DFT results

crystal, symmetry, functional, net magnetic moment [μB/atom]
monoclinic La5O2NS4, C2/m, hybrid DFT (HSE06), 0.00
tetragonal Sr2ZnP2, I4/mmm, DFT (r2SCAN), 0.00